DFT results

According to GGA-PBEsol, Ti2TaAlIr4Co8 (space group Fmm2, #42) has a density of states within about 0.4 eV of the Fermi level of 1.144 states/eV per atom, a spin polarisation near the Fermi level of -14.63 %, a largest spin moment on one atom of 0.596 μB and an energy of mixing from TiTaIr2Co4 and TiAlIr2Co4 in the Pmm2 structure of 10.47 meV/atom.
At the r2SCAN meta-GGA level, Nb substituting for Ge in LiNbO3-type ZnGeO3 (space group R3c) (1 in 8) shows a lattice constant a of 5.046 Å, a lattice constant c of 13.25 Å, a mean distance from the doped site to its 6 nearest neighbours of 2.027 Å and a change in volume per atom of 2.767 %.
According to GGA-PBEsol, Ge substituting for Sn (site 3 of 3) in PbSnS2 (space group P1) (1 in 6) has a lattice constant a of 4.116 Å, a lattice constant b of 7.113 Å, a lattice constant c of 10.84 Å, a mean distance from the doped site to its 6 nearest neighbours of 2.795 Å and a change in volume per atom of -0.328 %.
According to HSE06 hybrid DFT, CdHgSSe (space group Cm, #8) (remark: doubtful: it includes the strain energy of another functional's geometry) has an energy of mixing from Hg2SSe and Cd2SSe in the R3m structure of 4.768 meV/atom.
At the GGA-PBEsol level, a neutral Y interstitial in Y3Zr3TaN8 (space group R-3m, #166) (60-atom host supercell, chemical potentials taken from the elemental phases) (remark: doubtful) shows a formation energy of -3.9 eV.
According to GGA-PBEsol, Li substituting for Au (next to 10 Au and 2 Sn) in Au5Sn (space group R32) (1 in 20) has a density of states within about 0.4 eV of the Fermi level of 0.283 states/eV per atom.
At the rVV10 level, a sheet of AuF2 (space group Cmce) (1 layer) shows a cleavage energy of 0.6 J/m2.
According to HSE06 hybrid DFT, the (010) surface of SrMnZrN3 (space group P21/m) (9.9 Å film) (remark: doubtful) has an ionization potential of 3.2 eV.
At the r2SCAN+rVV10+SOC level, Li substituting for Ag (site 1 of 3) in Sr2Ag4SnGe3 (space group C222) (1 in 12) (remark: doubtful: it includes the strain energy of another functional's geometry) shows a substitution energy of -0.4 eV.
At the r2SCAN meta-GGA level, a two-dimensional crystal of Sb2Te5 shows an ionization potential of 5.2 eV.
At the r2SCAN meta-GGA level, a Sb atom occupying a Pb lattice site (site 2 of 2) in RbNaPb2As2 (space group P3m1, #156) (sublattice concentration 1/8) shows a lattice constant a of 4.287 Å, a lattice constant c of 12.08 Å, a mean distance from the doped site to its 3 nearest neighbours of 2.715 Å and a change in volume per atom of 0.081 %.
At the HISS level, a (001) slab of MnCoPt2Ni2 (space group P2/m, #10) (film 12.7 angstroms in thickness) shows a calculated band gap of 0.0 eV.
At the DFT-LDA level, Ba3Mn3Zn3Se8S (space group P1) (middle pair) (remark: not the ground state; doubtful: it includes the strain energy of another functional's geometry) shows an interaction energy of the pair (negative for attraction) of 0.025 eV.
At the r2SCAN meta-GGA level, a Se atom occupying an I lattice site (site 2 of 2) in K2ScTlI6 (space group R3, #146) (sublattice concentration 1/24) shows a net spin moment of the cell of 1 μB and a largest spin moment on one atom of 0.466 μB.
At the HSE03 level, a (110) slab of MnCo5 (space group P4/mmm, #123) (film 6.9 angstroms in thickness) (remark: doubtful) shows a density of states within about 0.2 eV of the Fermi level of 0.236 states/eV per atom.
According to SevenNet-0 (machine-learned potential), a neutral Co vacancy defect (site 3 of 3) in Co6AlGe (space group P4/mmm, #123) (32-atom host supercell, chemical potentials taken from the elemental phases) has a formation energy of 0.9 eV.